Calculated properties

With transition-state theory on optB88-vdW//r²SCAN+rVV10, we obtain for the reaction [CO2]H* + RuO4 → [CO2]ORuO2(OH)* at a full inhibitor layer of HCOOH (bound by HCOOH + OH* → CHO2* + H2O; 4.1 per nm²), less one molecule per cell, on a-SiO2 with an OH site density of 4.1 sites/nm² (1.45 nm² surface unit cell, gas-phase pressure of 10 Pa) (remark: not checked against measurements; one patch of a glass that a learned potential made; the reference layer relaxed to a lower form; the slab has a lower form; with estimated vibrations) an activation energy of the reaction from the adsorbed state, from the local Arrhenius slope at 250 °C of 0.74 eV, a decadic logarithm of the rate coefficient in s⁻¹ for reaction out of the adsorbed state at 250 °C of 4.6, a decadic logarithm of the reverse reaction rate constant, k in s⁻¹, at 250 °C of -2.7 and a log10 γ (γ = reaction probability per collision) at 250 °C of -4.6.

Calculations on the reaction N-H* + Hf(OiPr)4 → N-Hf(OiPr)3* + iPrOH (Hf(OiPr)4 = tetraisopropoxohafnium) at a full inhibitor layer of acetylacetone (enol) (bound by Hacac + NH2* → C5H7O2* + NH3; 3.4 per nm²), less one molecule per cell, on amorphous Si3N4 surface with 4.3 NH2 nm⁻² and 4.3 NH nm⁻² (1.16 nm² surface unit cell, gas-phase pressure of 10 Pa) with transition-state theory on HSE06-D3(BJ)//r²SCAN+rVV10 (remark: not checked against measurements; crowded by its periodic images; from a constrained structure, not a true saddle; its edge-sharing tetrahedra may be unusually reactive; one patch of a glass that a learned potential made; the slab has a lower form; with estimated vibrations) yield an activation energy of the reaction from the adsorbed state, from the local Arrhenius slope at 250 °C of 2.97 eV and a decadic logarithm of the rate coefficient in s⁻¹ for reaction out of the adsorbed state at 250 °C of -15.5.

Calculations on the reaction Ru(tmm)(CO)3 → C7H5O3Ru* + H* (by C-H scission; Ru(tmm)(CO)3 = tricarbonyl(trimethylenemethane)ruthenium) at a full inhibitor layer of HCOOH (bound by HCOOH → CHO2* + ½ H2; 7.6 per nm²), less one molecule per cell, on bare Ru(0001) (1.57 nm² cell, gas at 10 Pa) with transition-state theory on rev-vdW-DF2//r²SCAN+rVV10 (remark: not checked against measurements; an unconfirmed saddle; the inhibitors move aside, over an unknown barrier; with estimated vibrations) yield an activation energy of the reaction from the adsorbed state, from the local Arrhenius slope at 250 °C of 1.73 eV, a decadic logarithm of the rate coefficient in s⁻¹ for reaction out of the adsorbed state at 250 °C of -3.6, a decadic logarithm of the reverse reaction rate constant, k in s⁻¹, at 250 °C of 11.0 and a log10 γ (γ = reaction probability per collision) at 250 °C of -16.3.